{"formula": "low-density a-InGaZnO₄ (ρ = 4.75 g/cm³)", "case": "In atom (bonded to 5 O; 2.72 Å from the defect) at interstitial H (charge -1; as a hydroxyl; nearest metals Zn at 2.3 Å, In at 2.6 Å, In at 2.7 Å, In at 2.8 Å and Ga at 2.9 Å)", "xc": "LAK on r2SCAN geometries", "remark": "such values missed their lab check, which had only other elements; a learned potential made the glass; metals trap two of the electrons, and in HSE06 such forms are almost never as stable as charge +1; includes a lasting rearrangement of the glass", "quadrupole coupling constant C_Q of ¹¹⁵In [MHz]": -179}